Relaxed structures from a DFT study of HCO adsorbed on Mo(110) precovered with 6.2 Br per nm²

They can include metastable forms and reference structures, such as a clean host or a free molecule. Learned potentials proposed many of the starting structures, and made any amorphous part.

A slab (Br7CHMo64O), relaxed in rev-vdW-DF2 with the first 32 atoms held:
74
Lattice="10.9074 0 0 -3.6358 10.2836 0 0 0 22.5" pbc="T T F"
Mo 0 0 6
Mo 2.727 0 6
Mo 5.454 0 6
Mo 8.181 0 6
Mo -0.909 2.571 6
Mo 1.818 2.571 6
Mo 4.545 2.571 6
Mo 7.272 2.571 6
Mo -1.818 5.142 6
Mo 0.909 5.142 6
Mo 3.636 5.142 6
Mo 6.363 5.142 6
Mo -2.727 7.713 6
Mo 0 7.713 6
Mo 2.727 7.713 6
Mo 5.454 7.713 6
Mo 0.909 1.285 8.226
Mo 3.636 1.285 8.226
Mo 6.363 1.285 8.226
Mo 9.089 1.285 8.226
Mo 0 3.856 8.226
Mo 2.727 3.856 8.226
Mo 5.454 3.856 8.226
Mo 8.181 3.856 8.226
Mo -0.909 6.427 8.226
Mo 1.818 6.427 8.226
Mo 4.545 6.427 8.226
Mo 7.272 6.427 8.226
Mo -1.818 8.998 8.226
Mo 0.909 8.998 8.226
Mo 3.636 8.998 8.226
Mo 6.363 8.998 8.226
Mo -0.888 2.575 10.427
Mo 0.889 5.144 10.45
Mo 6.376 5.134 10.436
Mo 2.708 7.677 10.402
Mo -0.893 10.273 10.448
Mo 8.169 0.011 10.461
Mo 1.828 2.571 10.475
Mo 4.54 2.575 10.454
Mo 7.277 2.559 10.498
Mo 3.637 5.133 10.475
Mo 9.085 5.148 10.462
Mo -0.006 7.712 10.469
Mo 5.445 7.717 10.491
Mo 8.155 7.73 10.461
Mo 1.826 10.276 10.484
Mo 7.268 10.282 10.488
Mo 2.69 3.885 12.546
Mo 8.236 3.887 12.535
Mo -0.948 6.468 12.528
Mo 0.985 1.261 12.562
Mo 6.363 1.296 12.614
Mo 4.609 6.364 12.562
Mo 0.951 8.969 12.575
Mo 6.282 9.092 12.622
Mo 3.682 1.269 12.733
Mo 9.18 1.372 12.748
Mo -0.016 3.84 12.733
Mo 5.478 3.858 12.733
Mo 1.804 6.434 12.732
Mo 7.24 6.45 12.733
Mo 3.556 8.862 12.712
Mo -1.84 9.025 12.733
C 4.618 10.049 14.12
O 7.716 1.075 14.203
Br -0.072 2.042 14.82
Br 3.784 3.116 14.772
Br 7.149 4.555 14.794
Br 0.135 5.673 14.754
Br 3.461 7.09 14.796
Br 7.483 8.197 14.793
Br -0.132 9.748 14.799
H 4.983 9.743 15.114

A slab (Br7CHMo64O), relaxed in rev-vdW-DF2 with the first 32 atoms held:
74
Lattice="10.9074 0 0 -3.6358 10.2836 0 0 0 22.5" pbc="T T F"
Mo 0 0 6
Mo 2.727 0 6
Mo 5.454 0 6
Mo 8.181 0 6
Mo -0.909 2.571 6
Mo 1.818 2.571 6
Mo 4.545 2.571 6
Mo 7.272 2.571 6
Mo -1.818 5.142 6
Mo 0.909 5.142 6
Mo 3.636 5.142 6
Mo 6.363 5.142 6
Mo -2.727 7.713 6
Mo 0 7.713 6
Mo 2.727 7.713 6
Mo 5.454 7.713 6
Mo 0.909 1.285 8.226
Mo 3.636 1.285 8.226
Mo 6.363 1.285 8.226
Mo 9.089 1.285 8.226
Mo 0 3.856 8.226
Mo 2.727 3.856 8.226
Mo 5.454 3.856 8.226
Mo 8.181 3.856 8.226
Mo -0.909 6.427 8.226
Mo 1.818 6.427 8.226
Mo 4.545 6.427 8.226
Mo 7.272 6.427 8.226
Mo -1.818 8.998 8.226
Mo 0.909 8.998 8.226
Mo 3.636 8.998 8.226
Mo 6.363 8.998 8.226
Mo 10.89 0.012 10.447
Mo 1.822 2.555 10.437
Mo 7.258 2.58 10.444
Mo -1.808 5.134 10.444
Mo 5.47 7.715 10.437
Mo 1.828 10.276 10.444
Mo 8.179 0.001 10.472
Mo -0.91 2.573 10.472
Mo 4.545 2.572 10.494
Mo 0.902 5.146 10.474
Mo 3.64 5.139 10.475
Mo 6.362 5.141 10.493
Mo -2.723 7.712 10.475
Mo -0.018 7.725 10.45
Mo 2.721 7.718 10.474
Mo -0.906 10.279 10.475
Mo 9.042 1.319 12.525
Mo 3.674 1.221 12.57
Mo 0.028 3.823 12.566
Mo 5.46 3.853 12.599
Mo 1.818 6.426 12.589
Mo 7.346 6.415 12.571
Mo -1.867 9.033 12.55
Mo 3.676 8.984 12.566
Mo 0.921 1.294 12.728
Mo 6.326 1.299 12.728
Mo 2.612 3.795 12.711
Mo 8.155 3.887 12.726
Mo -0.886 6.42 12.744
Mo 4.567 6.557 12.712
Mo 0.925 8.98 12.743
Mo 6.358 8.984 12.727
O 4.175 4.761 14.035
C 3.028 5.572 14.121
Br 10.136 0.546 14.751
Br 2.57 2.016 14.813
Br 6.668 2.997 14.824
Br -1.012 4.62 14.802
Br 6.228 7.189 14.813
Br -0.796 8.276 14.783
Br 2.579 9.698 14.801
H 2.779 5.749 15.182

A slab (Br7CHMo64O), relaxed in rev-vdW-DF2 with the first 32 atoms held:
74
Lattice="10.9074 0 0 -3.6358 10.2836 0 0 0 22.5" pbc="T T F"
Mo 0 0 6
Mo 2.727 0 6
Mo 5.454 0 6
Mo 8.181 0 6
Mo -0.909 2.571 6
Mo 1.818 2.571 6
Mo 4.545 2.571 6
Mo 7.272 2.571 6
Mo -1.818 5.142 6
Mo 0.909 5.142 6
Mo 3.636 5.142 6
Mo 6.363 5.142 6
Mo -2.727 7.713 6
Mo 0 7.713 6
Mo 2.727 7.713 6
Mo 5.454 7.713 6
Mo 0.909 1.285 8.226
Mo 3.636 1.285 8.226
Mo 6.363 1.285 8.226
Mo 9.089 1.285 8.226
Mo 0 3.856 8.226
Mo 2.727 3.856 8.226
Mo 5.454 3.856 8.226
Mo 8.181 3.856 8.226
Mo -0.909 6.427 8.226
Mo 1.818 6.427 8.226
Mo 4.545 6.427 8.226
Mo 7.272 6.427 8.226
Mo -1.818 8.998 8.226
Mo 0.909 8.998 8.226
Mo 3.636 8.998 8.226
Mo 6.363 8.998 8.226
Mo 1.798 2.574 10.45
Mo 7.288 2.566 10.442
Mo 3.636 5.116 10.426
Mo 2.73 -0.001 10.474
Mo 5.445 0.011 10.462
Mo 8.178 0.005 10.474
Mo -0.908 2.577 10.469
Mo 4.547 2.57 10.473
Mo 0.904 5.144 10.469
Mo 6.363 5.142 10.48
Mo 9.076 5.157 10.451
Mo -2.725 7.71 10.47
Mo 0.014 7.707 10.451
Mo 2.728 7.702 10.482
Mo 5.427 7.732 10.451
Mo -3.624 10.265 10.457
Mo 9.142 1.293 12.512
Mo -0.038 3.897 12.548
Mo 1.832 6.395 12.545
Mo -1.776 8.975 12.545
Mo 3.58 1.319 12.551
Mo 5.513 3.81 12.553
Mo 7.203 6.497 12.569
Mo 3.587 9.063 12.611
Mo 0.913 1.29 12.744
Mo 2.734 3.879 12.725
Mo 8.191 3.872 12.745
Mo -0.909 6.428 12.74
Mo 6.347 1.327 12.758
Mo 4.555 6.444 12.765
Mo 0.924 9.008 12.753
Mo 6.369 8.963 12.751
C 4.324 7.799 14.341
O 4.887 9.039 14.319
Br 4.666 0.574 14.798
Br 8.064 2.027 14.774
Br 1.04 3.115 14.784
Br 4.385 4.598 14.767
Br 8.313 5.701 14.78
Br 0.757 7.172 14.797
Br -2.883 9.717 14.789
H 3.816 7.607 15.306

A slab (Br7CHMo64O), relaxed in rev-vdW-DF2 with the first 32 atoms held:
74
Lattice="10.9074 0 0 -3.6358 10.2836 0 0 0 22.5" pbc="T T F"
Mo 0 0 6
Mo 2.727 0 6
Mo 5.454 0 6
Mo 8.181 0 6
Mo -0.909 2.571 6
Mo 1.818 2.571 6
Mo 4.545 2.571 6
Mo 7.272 2.571 6
Mo -1.818 5.142 6
Mo 0.909 5.142 6
Mo 3.636 5.142 6
Mo 6.363 5.142 6
Mo -2.727 7.713 6
Mo 0 7.713 6
Mo 2.727 7.713 6
Mo 5.454 7.713 6
Mo 0.909 1.285 8.226
Mo 3.636 1.285 8.226
Mo 6.363 1.285 8.226
Mo 9.089 1.285 8.226
Mo 0 3.856 8.226
Mo 2.727 3.856 8.226
Mo 5.454 3.856 8.226
Mo 8.181 3.856 8.226
Mo -0.909 6.427 8.226
Mo 1.818 6.427 8.226
Mo 4.545 6.427 8.226
Mo 7.272 6.427 8.226
Mo -1.818 8.998 8.226
Mo 0.909 8.998 8.226
Mo 3.636 8.998 8.226
Mo 6.363 8.998 8.226
Mo 8.201 0.004 10.428
Mo 4.558 2.563 10.435
Mo 9.978 2.574 10.45
Mo 0.89 5.106 10.402
Mo -2.71 7.702 10.447
Mo 0.01 0 10.476
Mo 2.723 0.004 10.455
Mo 1.82 2.562 10.476
Mo 7.267 2.577 10.461
Mo 3.627 5.146 10.492
Mo 9.084 5.141 10.468
Mo 6.337 5.159 10.462
Mo 0.008 7.705 10.484
Mo 2.715 7.723 10.46
Mo 5.45 7.711 10.489
Mo 1.823 10.271 10.497
Mo 0.871 1.315 12.547
Mo 6.417 1.317 12.535
Mo 8.143 3.896 12.528
Mo 2.793 3.792 12.563
Mo -0.868 6.399 12.575
Mo 4.463 6.523 12.622
Mo 0.911 9.007 12.614
Mo 6.44 8.973 12.563
Mo 3.661 1.286 12.733
Mo 9.074 1.27 12.733
Mo -0.014 3.863 12.731
Mo 5.422 3.879 12.733
Mo 1.736 6.29 12.712
Mo 7.25 6.455 12.733
Mo -1.772 8.982 12.733
Mo 3.726 9.085 12.749
C 2.801 7.477 14.118
O 2.263 8.786 14.204
Br 1.967 0.544 14.771
Br 5.332 1.986 14.794
Br 9.224 3.103 14.754
Br 1.644 4.519 14.795
Br 5.665 5.628 14.792
Br -1.95 7.176 14.799
Br 5.381 9.756 14.82
H 3.166 7.169 15.111

A slab (Br7CHMo64O), relaxed in rev-vdW-DF2 with the first 32 atoms held:
74
Lattice="10.9074 0 0 -3.6358 10.2836 0 0 0 22.5" pbc="T T F"
Mo 0 0 6
Mo 2.727 0 6
Mo 5.454 0 6
Mo 8.181 0 6
Mo -0.909 2.571 6
Mo 1.818 2.571 6
Mo 4.545 2.571 6
Mo 7.272 2.571 6
Mo -1.818 5.142 6
Mo 0.909 5.142 6
Mo 3.636 5.142 6
Mo 6.363 5.142 6
Mo -2.727 7.713 6
Mo 0 7.713 6
Mo 2.727 7.713 6
Mo 5.454 7.713 6
Mo 0.909 1.285 8.226
Mo 3.636 1.285 8.226
Mo 6.363 1.285 8.226
Mo 9.089 1.285 8.226
Mo 0 3.856 8.226
Mo 2.727 3.856 8.226
Mo 5.454 3.856 8.226
Mo 8.181 3.856 8.226
Mo -0.909 6.427 8.226
Mo 1.818 6.427 8.226
Mo 4.545 6.427 8.226
Mo 7.272 6.427 8.226
Mo -1.818 8.998 8.226
Mo 0.909 8.998 8.226
Mo 3.636 8.998 8.226
Mo 6.363 8.998 8.226
Mo 5.451 0.008 10.445
Mo 1.806 2.583 10.449
Mo 7.297 2.554 10.443
Mo 3.648 5.132 10.448
Mo 9.069 5.161 10.438
Mo 5.434 7.719 10.441
Mo 0 -0.001 10.479
Mo 2.727 0.002 10.472
Mo 4.533 2.582 10.468
Mo 9.988 2.568 10.485
Mo 0.909 5.139 10.476
Mo 6.362 5.147 10.469
Mo -2.726 7.723 10.472
Mo 0.02 7.704 10.455
Mo 2.724 7.708 10.475
Mo 4.554 10.267 10.456
Mo 5.518 3.816 12.525
Mo 1.863 6.396 12.543
Mo 7.219 6.482 12.548
Mo 6.347 1.236 12.646
Mo 3.586 1.322 12.576
Mo 9.05 1.265 12.646
Mo -0.068 3.895 12.566
Mo -1.752 8.968 12.553
Mo 3.603 9.022 12.555
Mo 0.949 1.304 12.724
Mo 2.733 3.84 12.742
Mo -0.93 6.416 12.744
Mo 4.55 6.432 12.742
Mo 0.918 9.02 12.742
Mo 6.349 8.978 12.729
Mo 8.232 3.856 12.803
C 8.256 2.412 14.397
O 9.13 1.486 14.716
Br -2.893 9.76 14.744
Br 4.827 0.603 14.786
Br 1.065 3.155 14.779
Br 4.428 4.593 14.764
Br 8.265 5.705 14.8
Br 0.755 7.19 14.764
Br 4.667 8.253 14.796
H 7.438 2.547 15.14
